Computed values

Nb₃Ta₂Ti [P4/mmm, No. 123] (+1.5% strain applied along the [110] axis) was studied in r2SCAN meta-GGA, where its lowest optical phonon at the zone centre (negative if imaginary) equals 48.86 cm⁻¹.